DFT results

the study of adsorption in BEEF-vdW (on RPBE's structures) predicts that the (010) surface of Sr3Al3Si2 (space group Cmcm) has a BEEF-vdW ensemble uncertainty in the Cl adsorption energy of 0.30 eV.